Calculated properties

With r2SCAN on r2SCAN+rVV10 geometries, we obtain for a Cl atom (bonded to 3 Ru of the surface) of reacted BCl3 (split into BCl2 (on O and Ru) and Cl (on Ru)) on Ru(0001) slab with an ordered (2×2) overlayer of O adatoms in threefold hcp positions (¼ monolayer) (adsorption density 0.99 nm⁻²) (remark: other products may be lower) a ground-state partial charge on Cl from Bader analysis of -0.45 e, a Bader charge on core-ionised Cl, counting the hole's positive charge of -0.01 e and a core-hole-induced increase in the adsorbate's Bader electron count (overestimates CT) of 0.59.
With r2SCAN on r2SCAN+rVV10 geometries, we obtain for a Cl atom (in Cl2Sn; bonded to Sn, and to Ru of the surface) of reacted SnCl4 (split into Cl2Sn (on Ru) and 2 × Cl (on Al and Ru)) on bare RuAl(110) (coverage 1.00 per nm²) (remark: other products may be lower) a ground-state partial charge on Cl from Bader analysis of -0.56 e, a Bader charge on core-ionised Cl, counting the hole's positive charge of -0.03 e and a core-hole-induced increase in the adsorbate's Bader electron count (overestimates CT) of 0.67.
With r2SCAN on r2SCAN+rVV10 geometries, we obtain for a Cl atom (bonded to 3 Mo of the surface; one of 2 alike) of reacted Cl2 (split into 2 × Cl (on Mo)) on Mo(110) (clean surface) (adsorption density 0.89 nm⁻²) (remark: other products may be lower) a ground-state partial charge on Cl from Bader analysis of -0.64 e, a Bader charge on core-ionised Cl, counting the hole's positive charge of -0.12 e and a core-hole-induced increase in the adsorbate's Bader electron count (overestimates CT) of 0.49.
Calculations on a Cl atom (bonded to Ge of the surface) of reacted SOCl2 (split into ClOS (on Si) and Cl (on Ge)) on Si<sub>0.5</sub>Ge<sub>0.5</sub>(100)(2×1) surface with one hydrogen atom bonded to each end of every dimer (adsorption density 0.82 nm⁻²) with r2SCAN on r2SCAN+rVV10 geometries (remark: one random arrangement of the alloy; other products may be lower) yield a ground-state partial charge on Cl from Bader analysis of -0.54 e, a Bader charge on core-ionised Cl, counting the hole's positive charge of 0.08 e and a core-hole-induced increase in the adsorbate's Bader electron count (overestimates CT) of 0.34.
Calculations on a Cl atom (bonded to Al, and to Al of the surface) of intact adsorbed AlMe2Cl on bare NiAl(110) (coverage 1.08 per nm²) with r2SCAN on r2SCAN+rVV10 geometries yield a ground-state partial charge on Cl from Bader analysis of -0.86 e, a Bader charge on core-ionised Cl, counting the hole's positive charge of -0.14 e and a core-hole-induced increase in the adsorbate's Bader electron count (overestimates CT) of 0.36.
With r2SCAN on r2SCAN+rVV10 geometries, we obtain for a Cl atom (in Cl3MoO; bonded to Mo, and to Co of the surface; one of 2 alike) of the adsorbed product of the step MoOCl4 → MoOCl3* + Cl* on Co(0001) (clean surface) (adsorption density 1.19 nm⁻²) (remark: the product may have lower forms) a ground-state partial charge on Cl from Bader analysis of -0.56 e, a Bader charge on core-ionised Cl, counting the hole's positive charge of -0.02 e and a core-hole-induced increase in the adsorbate's Bader electron count (overestimates CT) of 0.72.
With r2SCAN on r2SCAN+rVV10 geometries, we obtain for a Cl atom (bonded to Si, and to Ti of the surface; one of 3 alike) of intact adsorbed SiHCl3 on bare TiN(100) (coverage 0.86 per nm²) (remark: at best metastable, as a reacted form is lower) a ground-state partial charge on Cl from Bader analysis of -0.75 e, a Bader charge on core-ionised Cl, counting the hole's positive charge of -0.10 e, a core-hole-induced increase in the adsorbate's Bader electron count (overestimates CT) of 0.70 and an initial-state Cl 2p3/2 CLS range over like atoms (max − min) of 0.31 eV.
With r2SCAN on r2SCAN+rVV10 geometries, we obtain for a Cl atom (bonded to Al; accepting an H bond from O) of intact adsorbed AlMe2Cl on amorphous HfO2 with 6.7 OH per nm² (coverage 0.84 per nm²) (remark: one small patch, and a learned potential made the glass) a ground-state partial charge on Cl from Bader analysis of -0.83 e, a Bader charge on core-ionised Cl, counting the hole's positive charge of -0.01 e and a core-hole-induced increase in the adsorbate's Bader electron count (overestimates CT) of 0.11.
Calculations on a Cl atom (bonded to Ta, and to Ni of the surface; Cl-Ta 2.39 Å, Cl-surface Ni 2.26 Å) of intact adsorbed TaCl5 on bare NiSi(010), in the setting Pnma, whose b is the shortest axis (coverage 0.89 per nm²) with r2SCAN on r2SCAN+rVV10 geometries (remark: the thin slab distorts; the surface is metastable, as it has a lower form; at best metastable, as a reacted form is lower) yield a ground-state partial charge on Cl from Bader analysis of -0.53 e, a Bader charge on core-ionised Cl, counting the hole's positive charge of -0.02 e and a core-hole-induced increase in the adsorbate's Bader electron count (overestimates CT) of 0.72.
With r2SCAN on r2SCAN+rVV10 geometries, we obtain for a Cl atom (bonded to 3 Cu of the surface; one of 2 alike) of reacted GeCl2 (split into Ge (on Cu) and 2 × Cl (on Cu)) on Cu(111) (clean surface) (adsorption density 1.14 nm⁻²) (remark: other products may be lower) a ground-state partial charge on Cl from Bader analysis of -0.53 e, a Bader charge on core-ionised Cl, counting the hole's positive charge of -0.02 e and a core-hole-induced increase in the adsorbate's Bader electron count (overestimates CT) of 0.57.
With r2SCAN on r2SCAN+rVV10 geometries, we obtain for a Cl atom (in ClHSi; bonded to Si) of the adsorbed product of the step O-H* + O-SiHCl2* → (O)2SiHCl* + HCl (earlier: SiHCl3 binds at O-H and loses Cl as HCl) on a-SiO<sub>2</sub> functionalized with OH at 4.1 groups/nm² (adsorption density 0.69 nm⁻²) (remark: one small patch, and a learned potential made the glass; the surface is metastable, as it has a lower form; the product may have lower forms) a ground-state partial charge on Cl from Bader analysis of -0.75 e, a Bader charge on core-ionised Cl, counting the hole's positive charge of 0.06 e and a core-hole-induced increase in the adsorbate's Bader electron count (overestimates CT) of 0.15.
Calculations on a Cl atom (in C3H7Cl2Si; bonded to Si; one of 2 alike) of the adsorbed product of the step Si-H* + Si(nPr)Cl3 → Si-Si(nPr)Cl2* + HCl on Si(100)-(2×1):H with H–Si–Si–H dimers (adsorption density 0.85 nm⁻²) with r2SCAN on r2SCAN+rVV10 geometries (remark: the product may have lower forms) yield a ground-state partial charge on Cl from Bader analysis of -0.76 e, a Bader charge on core-ionised Cl, counting the hole's positive charge of -0.01 e and a core-hole-induced increase in the adsorbate's Bader electron count (overestimates CT) of 0.44.
Calculations on a Cl atom (in BCl2; bonded to B, and to Al of the surface) of reacted BCl3 (split into BCl2 (on Al and N) and Cl (on Al)) on bare AlN (10-10) substrate (adsorption density 1.08 nm⁻²) with r2SCAN on r2SCAN+rVV10 geometries (remark: other products may be lower) yield a ground-state partial charge on Cl from Bader analysis of -0.73 e, a Bader charge on core-ionised Cl, counting the hole's positive charge of -0.01 e and a core-hole-induced increase in the adsorbate's Bader electron count (overestimates CT) of 0.23.
With r2SCAN on r2SCAN+rVV10 geometries, we obtain for a Cl atom (bonded to Ta; accepting an H bond from N; one of 4 alike) of intact adsorbed TaCl5 on NH<sub>2</sub>- and NH-covered beta-phase Si<sub>3</sub>N<sub>4</sub>(0001) (6.0 and 6.0 per nm², respectively) (adsorption density 0.67 nm⁻²) (remark: a bond of the surface opens) a ground-state partial charge on Cl from Bader analysis of -0.61 e, a Bader charge on core-ionised Cl, counting the hole's positive charge of 0.04 e, a core-hole-induced increase in the adsorbate's Bader electron count (overestimates CT) of 0.17 and an initial-state Cl 2p3/2 CLS range over like atoms (max − min) of 0.51 eV.
With r2SCAN on r2SCAN+rVV10 geometries, we obtain for a Cl atom (in Cl2Si; bonded to Si, and to Ir of the surface) of reacted Si2Cl6 (split into Cl2Si (on Ir and O), Cl3OSi (with O from the slab, on Ir) and Cl (on Ir)) on Ir(111)-(2×2) with 0.25 ML of O in fcc sites (adsorption density 0.98 nm⁻²) (remark: other products may be lower) a ground-state partial charge on Cl from Bader analysis of -0.59 e, a Bader charge on core-ionised Cl, counting the hole's positive charge of -0.04 e and a core-hole-induced increase in the adsorbate's Bader electron count (overestimates CT) of 0.71.
With r2SCAN on r2SCAN+rVV10 geometries, we obtain for a Cl atom (bonded to Si, and to Al of the surface) of intact adsorbed SiMe3Cl on clean (0001)-oriented α-Al<sub>2</sub>O<sub>3</sub> surface (adsorption density 0.73 nm⁻²) (remark: at best metastable, as a reacted form is lower) a ground-state partial charge on Cl from Bader analysis of -0.80 e, a Bader charge on core-ionised Cl, counting the hole's positive charge of -0.04 e and a core-hole-induced increase in the adsorbate's Bader electron count (overestimates CT) of 0.10.
With r2SCAN on r2SCAN+rVV10 geometries, we obtain for a Cl atom (bonded to Si, and to In of the surface) of intact adsorbed Si2Cl6 on pristine surface of amorphous InGaZnO<sub>4</sub> (adsorption density 0.86 nm⁻²) (remark: one small patch, and a learned potential made the glass; at best metastable, as a reacted form is lower) a ground-state partial charge on Cl from Bader analysis of -0.71 e, a Bader charge on core-ionised Cl, counting the hole's positive charge of -0.02 e and a core-hole-induced increase in the adsorbate's Bader electron count (overestimates CT) of 0.15.
With r2SCAN on r2SCAN+rVV10 geometries, we obtain for a Cl atom (bonded to Nb) of intact adsorbed NbCl5 on Rh(111) (clean surface) (adsorption density 1.01 nm⁻²) (remark: at best metastable, as a reacted form is lower; a charge-transfer final state, so the main line may lie higher) a Bader charge on core-ionised Cl, counting the hole's positive charge of 0.02 e and a core-hole-induced increase in the adsorbate's Bader electron count (overestimates CT) of 0.86.